Simulation summary

formula & symmetry & method & magnetic moment per atom [μB/atom] \\
\hline
NpCuS2 & P21/c & DFT-PBEsol & 1.00 \\